DFT results

compound & case & theory & remark & result \\
\hline
gaseous NbCp(CO)4 & 10 Pa diluted in 100 Pa N2 & unimolecular rate theory on r2SCAN-D4//PBE0-D3(BJ) & the same calculation in ωB97M-V missed its lab check on main-group rates; the fastest channel needs a change of spin, so may be far slower; a ground state's spin is unsure & lg(k_upper / s⁻¹) at 100 °C, one-step unimolecular decomposition, sum over channels -9.2; lg(k_upper / s⁻¹) at 200 °C, one-step unimolecular decomposition, sum over channels -2.9; lg(k_upper / s⁻¹) at 300 °C, one-step unimolecular decomposition, sum over channels 1.2; lg(k_upper / s⁻¹) at 400 °C, one-step unimolecular decomposition, sum over channels 4.0; temperature at which the upper bound on the total single-step unimolecular decomposition rate constant reaches 0.01 s⁻¹ 220 °C \\
gaseous Al(CH3)3 & 10 Pa in 100 Pa of N2 & unimolecular rate theory on CCSD(T)//PBE0-D3(BJ) & the same calculation in ωB97M-V missed its lab check on main-group rates & lg(k_upper / s⁻¹) at 100 °C, one-step unimolecular decomposition, sum over channels -30.5; lg(k_upper / s⁻¹) at 200 °C, one-step unimolecular decomposition, sum over channels -20.3; lg(k_upper / s⁻¹) at 300 °C, one-step unimolecular decomposition, sum over channels -13.7; lg(k_upper / s⁻¹) at 400 °C, one-step unimolecular decomposition, sum over channels -9.0; temperature at which the upper bound on the total single-step unimolecular decomposition rate constant reaches 0.01 s⁻¹ 640 °C \\
gaseous ZrF4 & 10 Pa diluted in 100 Pa N2 & unimolecular rate theory on ωB97M-V//PBE0-D3(BJ) & this method missed its lab check on main-group rates; faster routes may be missing & lg(k_upper / s⁻¹) at 100 °C, one-step unimolecular decomposition, sum over channels -74.7; lg(k_upper / s⁻¹) at 200 °C, one-step unimolecular decomposition, sum over channels -54.4; lg(k_upper / s⁻¹) at 300 °C, one-step unimolecular decomposition, sum over channels -41.9; lg(k_upper / s⁻¹) at 400 °C, one-step unimolecular decomposition, sum over channels -33.3 \\
gaseous cyclo[C(CCH)CHCHCHCHCH] & 10 Pa diluted in 100 Pa N2 & unimolecular rate theory on PBE0-D3(BJ) & the same calculation in ωB97M-V missed its lab check on main-group rates; faster routes may be missing & lg(k_upper / s⁻¹) at 100 °C, one-step unimolecular decomposition, sum over channels -46.8; lg(k_upper / s⁻¹) at 200 °C, one-step unimolecular decomposition, sum over channels -33.2; lg(k_upper / s⁻¹) at 300 °C, one-step unimolecular decomposition, sum over channels -24.3; lg(k_upper / s⁻¹) at 400 °C, one-step unimolecular decomposition, sum over channels -18.1 \\
gaseous cyclo[C(CH2CH3)CH2CH2CH2CH2CH] & 10 Pa in 100 Pa of N2 & unimolecular rate theory on PBE0-D3(BJ) & the same calculation in ωB97M-V missed its lab check on main-group rates; faster routes may be missing & lg(k_upper / s⁻¹) at 100 °C, one-step unimolecular decomposition, sum over channels -21.8; lg(k_upper / s⁻¹) at 200 °C, one-step unimolecular decomposition, sum over channels -14.2; lg(k_upper / s⁻¹) at 300 °C, one-step unimolecular decomposition, sum over channels -8.7; lg(k_upper / s⁻¹) at 400 °C, one-step unimolecular decomposition, sum over channels -4.6; temperature at which the upper bound on the total single-step unimolecular decomposition rate constant reaches 0.01 s⁻¹ 480 °C \\
gaseous Al(CH3)ClF & 10 Pa diluted in 100 Pa N2 & unimolecular rate theory on ωB97M(2)//PBE0-D3(BJ) & the same calculation in ωB97M-V missed its lab check on main-group rates & lg(k_upper / s⁻¹) at 100 °C, one-step unimolecular decomposition, sum over channels -31.9; lg(k_upper / s⁻¹) at 200 °C, one-step unimolecular decomposition, sum over channels -21.5; lg(k_upper / s⁻¹) at 300 °C, one-step unimolecular decomposition, sum over channels -14.8; lg(k_upper / s⁻¹) at 400 °C, one-step unimolecular decomposition, sum over channels -10.3; temperature at which the upper bound on the total single-step unimolecular decomposition rate constant reaches 0.01 s⁻¹ 750 °C \\
gaseous Ni(CH2CHCH2)2 & 10 Pa in 100 Pa of N2 & unimolecular rate theory on r2SCAN-D4//PBE0-D3(BJ) & the same calculation in ωB97M-V missed its lab check on main-group rates; the fastest channel needs a change of spin, so may be far slower & lg(k_upper / s⁻¹) at 100 °C, one-step unimolecular decomposition, sum over channels -29.0; lg(k_upper / s⁻¹) at 200 °C, one-step unimolecular decomposition, sum over channels -18.6; lg(k_upper / s⁻¹) at 300 °C, one-step unimolecular decomposition, sum over channels -11.8; lg(k_upper / s⁻¹) at 400 °C, one-step unimolecular decomposition, sum over channels -7.1; temperature at which the upper bound on the total single-step unimolecular decomposition rate constant reaches 0.01 s⁻¹ 555 °C \\
gaseous CH3CH(CH3)CHC(CH3)CH3 & 10 Pa diluted in 100 Pa N2 & unimolecular rate theory on CCSD(T)//PBE0-D3(BJ) & the same calculation in ωB97M-V missed its lab check on main-group rates; faster routes may be missing & lg(k_upper / s⁻¹) at 100 °C, one-step unimolecular decomposition, sum over channels -23.2; lg(k_upper / s⁻¹) at 200 °C, one-step unimolecular decomposition, sum over channels -14.2; lg(k_upper / s⁻¹) at 300 °C, one-step unimolecular decomposition, sum over channels -8.3; lg(k_upper / s⁻¹) at 400 °C, one-step unimolecular decomposition, sum over channels -4.2; temperature at which the upper bound on the total single-step unimolecular decomposition rate constant reaches 0.01 s⁻¹ 470 °C \\
gaseous Si(CH3)3(N(C(CH3)(NCH3))(CH3)) & 10 Pa diluted in 100 Pa N2 & unimolecular rate theory on ωB97M-V//PBE0-D3(BJ) & this method missed its lab check on main-group rates; faster routes may be missing & lg(k_upper / s⁻¹) at 100 °C, one-step unimolecular decomposition, sum over channels -25.1; lg(k_upper / s⁻¹) at 200 °C, one-step unimolecular decomposition, sum over channels -16.6; lg(k_upper / s⁻¹) at 300 °C, one-step unimolecular decomposition, sum over channels -10.4; lg(k_upper / s⁻¹) at 400 °C, one-step unimolecular decomposition, sum over channels -5.9; temperature at which the upper bound on the total single-step unimolecular decomposition rate constant reaches 0.01 s⁻¹ 520 °C \\
gaseous TaI4 & 10 Pa diluted in 100 Pa N2 & unimolecular rate theory on PBE0-D3(BJ) & the same calculation in ωB97M-V missed its lab check on main-group rates & lg(k_upper / s⁻¹) at 100 °C, one-step unimolecular decomposition, sum over channels -25.0; lg(k_upper / s⁻¹) at 200 °C, one-step unimolecular decomposition, sum over channels -16.5; lg(k_upper / s⁻¹) at 300 °C, one-step unimolecular decomposition, sum over channels -11.2; lg(k_upper / s⁻¹) at 400 °C, one-step unimolecular decomposition, sum over channels -7.7; temperature at which the upper bound on the total single-step unimolecular decomposition rate constant reaches 0.01 s⁻¹ 675 °C \\
gaseous PH3 & 10 Pa diluted in 100 Pa N2 & unimolecular rate theory on CCSD(T)//PBE0-D3(BJ) & the same calculation in ωB97M-V missed its lab check on main-group rates & lg(k_upper / s⁻¹) at 100 °C, one-step unimolecular decomposition, sum over channels -36.3; lg(k_upper / s⁻¹) at 200 °C, one-step unimolecular decomposition, sum over channels -26.4; lg(k_upper / s⁻¹) at 300 °C, one-step unimolecular decomposition, sum over channels -19.9; lg(k_upper / s⁻¹) at 400 °C, one-step unimolecular decomposition, sum over channels -15.3 \\
gaseous WO2Cl2 & 10 Pa in 100 Pa of N2 & unimolecular rate theory on PBE0-D3(BJ) & the same calculation in ωB97M-V missed its lab check on main-group rates & lg(k_upper / s⁻¹) at 100 °C, one-step unimolecular decomposition, sum over channels -45.1; lg(k_upper / s⁻¹) at 200 °C, one-step unimolecular decomposition, sum over channels -32.3; lg(k_upper / s⁻¹) at 300 °C, one-step unimolecular decomposition, sum over channels -24.1; lg(k_upper / s⁻¹) at 400 °C, one-step unimolecular decomposition, sum over channels -18.4 \\